r²SCAN+rVV10 run on C4H7NO4 (C2/c) finished: average volume of carbon atoms by Bader partitioning = 6.1 Å3, average volume of hydrogen atoms by Bader partitioning = 3.6 Å3, average volume of oxygen atoms by Bader partitioning = 16.0 Å3, average volume of nitrogen atoms by Bader partitioning = 12.3 Å3
r2SCAN meta-GGA run on Sc8Cu2Al (C2/m) finished: average volume of scandium atoms by Bader partitioning = 17.6 Å3, average volume of copper atoms by Bader partitioning = 25.2 Å3, average volume of aluminum atoms by Bader partitioning = 34.5 Å3